## AlN [P63mc], ordered alloy with Ca on 1 of 8 Al sites, wurtzite structure, neutral Al7CaN8 cell of symmetry Cm, in shear on (10-10) along [-12-10], other stresses relaxed
r2SCAN results
remark: the cell distorts with no load, and only one orientation of that was followed
energy increase ΔE relative to the unsheared crystal at 21% shear strain: 114.3 meV per atom
energy increase ΔE relative to the unsheared crystal at 21.9% shear strain: 121.8 meV per atom
energy increase ΔE relative to the unsheared crystal at 22.8% shear strain: 129.3 meV per atom
energy increase ΔE relative to the unsheared crystal at 24.5% shear strain: 140.1 meV per atom